Simulation summary

* orthorhombic O4TiV (No. 65), neutral oxygen interstitial, 24-atom cell, from the pure elements: r2SCAN (remark: doubtful: it includes the strain energy of another functional's geometry) E_f 1.3 eV